* YGa$_2$ in No. 191, dilute Pb impurity: DFT-r2SCAN solution energy of Pb on the Y site 0.94 eV, E$_{sol}$(Pb_Y) at the solubility limit 0.94 eV, volume change per Pb atom substituting for Y 8.9 Å3, Pb_Y–vacancy binding energy 0.27 eV